Compound, Space group, Case, Method, Remark, Surface energy [J/m2], measured
TaW2Pd, "P4_2/mmc, No. 131", (001) slab, r2SCAN, -, 2.74, -
TaC, P63/mmc, (20-21) surface, r2SCAN, -, 2.53, TaC (phase not stated): mean surface energy 1.29 J/m² (1373 K)
KMgSnSbO6, "P-3, No. 147", (0001) slab, r²SCAN+rVV10, -, 0.31, -
Sr8InSn7O24, "P-1, No. 2", (10-1) slab, r2SCAN, -, 1.34, -
MnIr3Ga2, Immm, (110) surface, r2SCAN, -, 2.14, -
KBa3Zn3Al2Si18, "P23, No. 195", (201) slab, r2SCAN, -, 0.90, -
Zr5CN4, R-3m, (01-15) surface, PBEsol, -, 2.17, -
Ti4NiGa10Ge, "I4/mmm, No. 139", "(001) slab, ISPIN = 1", r2SCAN, -, 0.96, -
nickel monoboride, "P6_3/mmc, No. 194", "(10-11) slab, ISPIN = 1", PBEsol, -, 0.70, -
CaO3, "P-42_1m, No. 113", (310) slab, r²SCAN+rVV10, -, 1.17, -
Mg3Pt3Au2Be, P-62m, (11-21) surface, r2SCAN, -, 1.28, -
Be10AlCl3F20, "C2, No. 5", (011) slab, r2SCAN, -, 0.25, -
Ca2MnSnO6, "P2_1/c, No. 14", (11-2) slab, r²SCAN+U, -, 1.40, -
NiGeO2, "P1, No. 1", (011) slab, r²SCAN+U, -, 0.77, -
VO2F, Pcca, (011) surface, r²SCAN+rVV10, -, 0.26, -
SrPdSi, "P2_13, No. 198", (412) slab, r2SCAN, -, 1.13, -
Hf6Pd16Si7, Fm-3m, (311) surface, r2SCAN, -, 1.92, -
ZnScInSnO6, "R3, No. 146", (11-20) slab, r2SCAN, -, 1.50, -
MgCoSc2SbI4, P3m1, "(10-17) surface, no spin", r²SCAN+rVV10, may be polar, 0.46, -
BiAlSiO5, "P2_1/c, No. 14", (111) slab, r2SCAN, -, 0.97, -
K2Ca3Pt9P7, "P-6, No. 174", (12-31) slab, r²SCAN+rVV10, -, 0.85, -
CdNi2O4, "I4_1/amd, No. 141", (103) slab, r2SCAN, -, 0.95, -
AlIr2O6, Pbcn, (130) surface, r2SCAN, -, 1.59, -
Ta4ReN3, "P-6m2, No. 187", (10-11) slab, r2SCAN, -, 2.62, -
ScNbFeAl3, "Cm, No. 8", (110) slab, r2SCAN, -, 1.68, -
ZnAl2, "P-3m1, No. 164", (0001) slab, r2SCAN, -, 0.76, -
chalcopyrite BeSiP2, -, (211) slab, r²SCAN+rVV10, -, 1.44, -
Ba3NTe, "Cmcm, No. 63", (010) slab, r2SCAN, -, 0.16, -
Ti6TaRu7, "R-3, No. 148", (01-12) slab, r2SCAN, -, 2.98, -
Pb2TeI2, "R-3m, No. 166", (0001) slab, r²SCAN+rVV10, -, 0.10, -
Ba2PI, "R-3m, No. 166", (0001) slab, r²SCAN+rVV10, -, 0.44, -
Ga3AlN4, I-42m, (102) surface, r2SCAN, -, 2.15, -